Calculated properties

Calculations on a Fe atom occupying a Si lattice site in alpha-quartz silica [P3_221, no. 154] (most favourable atomic arrangement for each defect charge) with DFT-HSE06 (remark: the supercell may bias an open shell's anisotropy; not checked against measurements) yield a rate of change of formation energy with (001) in-plane biaxial tensile strain at charge 0 of -13 meV/%, a minimum ∂E_form/∂ε over orientations, uniaxial tension along [100] with lateral relaxation, charge state 0 of -14 meV/% and a maximum ∂E_form/∂ε over orientations, uniaxial tension along [100] with lateral relaxation, charge state 0 of 9 meV/%. With DD-r2SCAN, we obtain for a complex of an O self-interstitial and an O self-interstitial in monoclinic hafnia (most favourable atomic arrangement for each defect charge) (remark: the supercell may bias an open shell's anisotropy; not checked against measurements) a dE_f/dε_∥ ((001) biaxial strain, tension positive, charge state +1, EF = E_VBM) of -93 meV/% and a formation energy change per unit tensile strain under [100] uniaxial stress, q = +1, EF at the valence band maximum of -13 meV/%. With DFT-r2SCAN, we obtain for Tc on In's site in bixbyite In2O3 [Ia-3] (in its lowest form at each charge) (remark: the supercell may bias an open shell's anisotropy; not checked against measurements) a lower bound over defect orientations of the formation energy change per unit tensile biaxial strain in the (001) plane, charge +3, Fermi level at VBM of -35 meV/%, a biaxial strain coefficient of the defect formation energy ((001) plane, tensile positive), highest value over all orientations, charge state +3, Fermi energy at the valence-band edge of -3 meV/%, a minimum ∂E_form/∂ε over orientations, uniaxial tension along [110] with lateral relaxation, charge state +3, Fermi level at Ev of -22 meV/% and a maximum strain derivative of the defect formation energy over orientations, uniaxial tension along [110], charge state +3, Fermi level at the VBM of -1 meV/%. Calculations on a Cr atom occupying a Zr lattice site in monoclinic zirconium dioxide (most favourable atomic arrangement for each defect charge) with DFT-HSE06 (remark: the supercell may bias an open shell's anisotropy; not checked against measurements) yield a dE_f/dε_∥ ((001) biaxial strain, tension positive, charge state -2, EF = E_VBM) of -170 meV/% and a formation energy change per unit tensile strain under [100] uniaxial stress, q = -2, EF at the valence band maximum of -74 meV/%. Calculations on a complex of a Na atom occupying a Mg lattice site and the Mg vacancy in cubic magnesium oxide [Fm-3m, no. 225] (most favourable atomic arrangement for each defect charge) with DD-r2SCAN (remark: the supercell may bias an open shell's anisotropy; not checked against measurements) yield a lower bound over defect orientations of the formation energy change per unit tensile biaxial strain in the (001) plane, charge +1, Fermi level at VBM of -147 meV/%, a biaxial strain coefficient of the defect formation energy ((001) plane, tensile positive), highest value over all orientations, charge state +1, Fermi energy at the valence-band edge of -124 meV/%, a minimum ∂E_form/∂ε over orientations, uniaxial tension along [110] with lateral relaxation, charge state +1, Fermi level at Ev of -69 meV/% and a maximum strain derivative of the defect formation energy over orientations, uniaxial tension along [110], charge state +1, Fermi level at the VBM of -50 meV/%. With DFT-r2SCAN, we obtain for a complex of an O self-interstitial and an O self-interstitial in α-aluminum oxide [R-3c, no. 167] (most favourable atomic arrangement for each defect charge) (remark: the supercell may bias an open shell's anisotropy; not checked against measurements) a dE_f/dε_∥ ((001) biaxial strain, tension positive, charge state +2, EF = E_VBM) of -442 meV/%, a minimum ∂E_form/∂ε over orientations, uniaxial tension along [100] with lateral relaxation, charge state +2, Fermi level at Ev of -216 meV/% and a maximum strain derivative of the defect formation energy over orientations, uniaxial tension along [100], charge state +2, Fermi level at the VBM of -107 meV/%. With DFT-r2SCAN, we obtain for a Fe atom occupying a Ga lattice site in monoclinic IGZO [P2/m, no. 10] (cation-ordered structure, lowest-energy configuration for each charge state) (remark: the supercell may bias an open shell's anisotropy; not checked against measurements) a rate of change of formation energy with (001) in-plane biaxial tensile strain at charge 0 of -8 meV/% and a dE_f/dε (uniaxial stress ∥ [100], tensile ε > 0, q = 0) of 3 meV/%. Calculations on a complex of a Mg atom occupying a Ga lattice site and a N atom occupying an O lattice site in β-gallium(III) oxide (most favourable atomic arrangement for each defect charge) with DFT-HSE06 (remark: the supercell may bias an open shell's anisotropy; not checked against measurements) yield a dE_f/dε_∥ ((001) biaxial strain, tension positive, charge state +3, EF = E_VBM) of -87 meV/% and a formation energy change per unit tensile strain under [100] uniaxial stress, q = +3, EF at the valence band maximum of 52 meV/%. Calculations on a complex of a B atom occupying a Si lattice site and a P atom occupying a Si lattice site in beta-silicon nitride [P6_3/m, no. 176] (most favourable atomic arrangement for each defect charge) with DD-r2SCAN (remark: the supercell may bias an open shell's anisotropy; not checked against measurements) yield a dE_f/dε_∥ ((001) biaxial strain, tension positive, charge state +1, EF = E_VBM) of 169 meV/%, a minimum ∂E_form/∂ε over orientations, uniaxial tension along [100] with lateral relaxation, charge state +1, Fermi level at Ev of 42 meV/% and a maximum strain derivative of the defect formation energy over orientations, uniaxial tension along [100], charge state +1, Fermi level at the VBM of 56 meV/%.